Formula & Space group & System & Method & Remark & Result & experimental value \\
\hline
AgPS₃ & C2/m, #12 & (110) slab, 22.6 Å film & PBE0@PBE & - & electron affinity (EA) 3.53 eV & - \\
ScGeBiTe₄ & R3m, #160 & - & DFT (LDA) & - & average electron effective mass 0.45 mₑ & - \\
PdRuGdSi₂ & I4̄m2, #119 & (100) slab, 4.1 Å film & DFT (r2SCAN) & doubtful & D(E) averaged from about 0.2 eV below to about 0.2 eV above EF 0.575 states/eV per atom; spin polarization near EF 19.65 % & - \\
ZnCd₂MgTe₄ & Cm, #8 & (010) slab, 6.9 Å film & DFT (PBE) & - & electron affinity (EA) 3.67 eV & - \\
Ga₂Ag₂S₃Te & P1, #1 & - & DFT (PBE) & - & cell volume per atom 24.2 Å³ per atom & - \\
In₂PSb & R3m, #160 & (112̄0) slab, 8.7 Å film & DFT (PBEsol) & - & electron affinity (EA) 3.95 eV & - \\
Ti2V2CN & C2/m & (100) surface, 6.8 Å film & optB88-vdW & - & work function 3.05 eV & - \\
hafnium titanate (HfTiO₄) & Pmc2₁, #26 & neutral O-site vacancy (V(O)) (next to 2 Ti), 24-atom cell & PBE0 & - & calculated largest energy gap near the Fermi level 3.100 eV; calculated energy gap between occupied and unoccupied states 2.406 eV & HfTiO4 (orthorhombic, Pbcn): optical gap = 3.42 eV (nanostructure, nanocrystalline sputtered film, allowed indirect transition, optical transmission) \\
BiInCa₂Sr₂ & Pmm2, #25 & - & SCAN & doubtful: it includes the strain energy of another functional's geometry & E_mix (ref. Ca₄InBi and Sr₄InBi, both P4mm) -0.001 meV atom⁻¹ & - \\
HfTiSn2S5Se3 & Pm & - & PET-OMAD-S (machine-learned potential) & doubtful: it includes the strain energy of another functional's geometry & E_form -0.84 eV/atom & - \\
mercuric sulfide (HgS) & P6₃mc, #186 & - & hybrid DFT (HSE06) & - & calculated band-gap energy 0.38 eV & HgS (P3121): band gap = 2.0 eV (red form) \\
GaSi₅N₈ & Pm, #6 & close pair & DFT (PBE) & - & energy of the pair relative to the two isolated defects 0.545 eV & - \\